DFT results

With r2SCAN, we obtain for LaTaAsO [P4/nmm] a real dielectric function ε1(633 nm) of 12 and an ε″(633 nm) of 5.8.

With r2SCAN, we obtain for Cu3Pd3Se8 [R-3m] a real dielectric function ε1(633 nm) of -1.7 and an ε″(633 nm) of 20.

Calculations on Ag₃GeS₄ [I4̄2m] with r2SCAN yield a real dielectric function ε1(633 nm) of 3.7 and an ε″(633 nm) of 0.70.

With r2SCAN, we obtain for CaLaNi₂In₄ [Amm2] a real dielectric function ε1(633 nm) of 1.4 and an ε″(633 nm) of 21.

Calculations on VCo₂Cu [Fm3̄m] with r2SCAN yield a real dielectric function ε1(633 nm) of 14 and an ε″(633 nm) of 38.

With r2SCAN, we obtain for ZrV₂Al₅ [I4/mmm] a real dielectric function ε1(633 nm) of 3.1 and an ε″(633 nm) of 23.

With r2SCAN, we obtain for YCuZn₃ [Cmcm] a real dielectric function ε1(633 nm) of -13 and an ε″(633 nm) of 6.9.

Calculations on Mg₃NbPt₁₂ [P4/mmm] with r2SCAN yield a real dielectric function ε1(633 nm) of -6.8 and an ε″(633 nm) of 37.

With r2SCAN, we obtain for Pt₄AgZn₅ [P4/mmm] a real dielectric function ε1(633 nm) of -7.6 and an ε″(633 nm) of 13.

Calculations on SrYbZn2O2S2 [P3m1] with r2SCAN yield a real dielectric function ε1(633 nm) of 4.8 and an ε″(633 nm) of 2.1.

With r2SCAN, we obtain for Sc₂Mg₂Hf₃ [Cmmm] a real dielectric function ε1(633 nm) of -10 and an ε″(633 nm) of 17.

With r2SCAN, we obtain for NiIrGe₂ [Pmn2₁] a real dielectric function ε1(633 nm) of 6.8 and an ε″(633 nm) of 22.

Calculations on Zr₂Nb [C2/m] with r2SCAN yield a real dielectric function ε1(633 nm) of -4.3 and an ε″(633 nm) of 17.

With r2SCAN, we obtain for Ba₂AgZnSn₂ [P6̄m2] a real dielectric function ε1(633 nm) of -2.7 and an ε″(633 nm) of 15.

With r2SCAN, we obtain for TmNiC₂ [Amm2] a real dielectric function ε1(633 nm) of 8.6 and an ε″(633 nm) of 15.

With r2SCAN, we obtain for Sr₂MgGa₄Ge₃ [P4̄m2] a real dielectric function ε1(633 nm) of 0.79 and an ε″(633 nm) of 29.

With r2SCAN, we obtain for CaPd₃PtB [P6/mmm] a real dielectric function ε1(633 nm) of -1.6 and an ε″(633 nm) of 18.

Calculations on Mg₅InGa₄ [P4/mmm] with r2SCAN yield a real dielectric function ε1(633 nm) of -22 and an ε″(633 nm) of 3.2.

Calculations on Hf3RhPd2Al3 [P-62m] with r2SCAN yield a real dielectric function ε1(633 nm) of 5.8 and an ε″(633 nm) of 31.

Calculations on NaPt2Ga2 [P4/mbm] with r2SCAN yield a real dielectric function ε1(633 nm) of -4.3 and an ε″(633 nm) of 9.9.

With r2SCAN, we obtain for Y4In3Al [P4/mmm] a real dielectric function ε1(633 nm) of -3.4 and an ε″(633 nm) of 27.

With r2SCAN, we obtain for L12 ScIr₃ a real dielectric function ε1(633 nm) of -9.7 and an ε″(633 nm) of 31.

Calculations on PdAu₆Zn₈ [R3̄] with r2SCAN yield a real dielectric function ε1(633 nm) of -18 and an ε″(633 nm) of 13.

With r2SCAN, we obtain for La₂Pd₄Al₅ [Fmmm] a real dielectric function ε1(633 nm) of -2.4 and an ε″(633 nm) of 17.

Calculations on TiW₂Ir₉ [P4/mmm] with r2SCAN yield a real dielectric function ε1(633 nm) of 18 and an ε″(633 nm) of 49.

With r2SCAN, we obtain for Ti₂Ni₂Cu₂GaAl [P4̄m2] a real dielectric function ε1(633 nm) of 6.2 and an ε″(633 nm) of 13.

Calculations on NbRhPdPt [I4̄m2] with r2SCAN yield a real dielectric function ε1(633 nm) of 15 and an ε″(633 nm) of 27.

Calculations on Ru₂GaGe [P4/mmm] with r2SCAN yield a real dielectric function ε1(633 nm) of 9.0 and an ε″(633 nm) of 10.

Calculations on Pd₅Cu₂Au [I4/mmm] with r2SCAN yield a real dielectric function ε1(633 nm) of -12 and an ε″(633 nm) of 17.

Calculations on Mg₂WIr₅B₂ [P4/mbm] with r2SCAN yield a real dielectric function ε1(633 nm) of 7.0 and an ε″(633 nm) of 19.

With r2SCAN, we obtain for Ba₂CmReO₆ [Fm3̄m] a real dielectric function ε1(633 nm) of 5.0 and an ε″(633 nm) of 1.5.

With r2SCAN, we obtain for LaPdAgZn [R3m] a real dielectric function ε1(633 nm) of -6.6 and an ε″(633 nm) of 11.